hybrid DFT (HSE06) run on zincblende boron nitride (space group No. 216), Na diffusing interstitially, q=+1 finished: migration barrier for 3D percolation = 1.82 eV
DFT (r2SCAN) run on zincblende zinc(II) sulfide (space group No. 216), Hf diffusing interstitially, q=+4 (remark: In r2SCAN a form with the displaced host atom further from the guest, or the host further rearranged, lies up to 0.3 eV below the lowest compact form) finished: migration barrier for 3D percolation = 0.89 eV
DFT (r2SCAN) run on zincblende indium monophosphide (space group No. 216), diffusion of In-site Be via In vacancies, q=-4 (remark: The guest and the vacancy have formal charges of one sign, so they may repel, and be kept together only by the definition) finished: migration barrier for 3D percolation = 2.08 eV, maximum E_saddle among steps that move the dopant = 2.08 eV
r2SCAN on a learned potential's paths run on lanthanum platinum boride (LaPt₂B) (space group No. 180), Pt vacancy migration, path: the easiest finished: E_mig = 1.13 eV
DFT (r2SCAN) run on Al2O3 (space group R-3c), Sn migration by the interstitial mechanism, corundum, charge 0 (remark: In r2SCAN a form with the displaced host atom further from the guest, or the host further rearranged, lies up to 0.4 eV below the lowest compact form) finished: migration barrier for 3D percolation = 2.19 eV
RPA+ on r2SCAN's orbitals run on polar orthorhombic hafnium dioxide, diffusion of O-site S via O vacancies, q=0 (remark: At the highest saddle the closed shell isn't the lowest electronic state; this method missed its lab check) finished: migration energy along the [1 0 0] direction = 2.94 eV
hybrid DFT (HSE06) run on GeO2 (space group P42/mnm), Cu migration by the interstitial mechanism, rutile, charge +1 finished: migration energy along [0 0 1] = 0.11 eV
RPA+ on r2SCAN's orbitals run on bixbyite indium sesquioxide, diffusion of In-site Hf via In vacancies, q=-2 (remark: this method missed its lab check) finished: migration energy Em for 3D transport = 3.06 eV
r2SCAN on a learned potential's paths run on Ni2In-type Zr₂Al, Zr diffusing interstitially, path: the easiest finished: E_mig = 0.14 eV
hybrid DFT (HSE06) run on tetragonal tin(II) oxide (space group No. 129), Zn diffusing interstitially, q=0 finished: migration barrier within the (0 0 1) plane = 0.30 eV
DFT (r2SCAN) run on orthorhombic disilicon dinitride oxide, C diffusing interstitially, q=0 (remark: At the highest saddle the closed shell isn't the lowest electronic state; this method missed its lab check) finished: migration energy Em for 3D transport = 3.58 eV
RPA+ on HSE06's orbitals run on zincblende gallium monophosphide, Sn diffusing interstitially, q=+2 finished: migration energy Em for 3D transport = 1.26 eV
RPA+ on HSE06's orbitals run on wurtzite zinc monoxide, diffusion of Zn-site In via Zn vacancies, q=-1 (remark: this method missed its lab check) finished: migration energy within the (0 0 1) plane = 1.28 eV
hybrid DFT (HSE06) run on 4H-carborundum, H diffusing interstitially, q=-1 (remark: this method missed its lab check) finished: migration energy within the (0 0 1) plane = 2.50 eV
CCSD(T) embedded in RPA+ run on β-trisilicon tetranitride, As diffusing interstitially, q=+1 (remark: In this method r2SCAN's two structures are level within 0.03 eV, so they probably aren't its own minimum and saddle, and its own barrier may be higher; this method missed its lab check) finished: migration energy along the [0 0 1] direction = 0.02 eV
RPA+ on r2SCAN's orbitals run on zincblende boron monoarsenide, P diffusing interstitially, q=+1 (remark: this method missed its lab check) finished: migration energy Em for 3D transport = 1.19 eV